Compound & Symmetry & System & Method & Calculated bandgap energy [eV] \\
\hline
(010)-oriented In3SbS6 surface & P21/m, No. 11 & 3.8 Å film & HSE06 hybrid DFT & 2.86 \\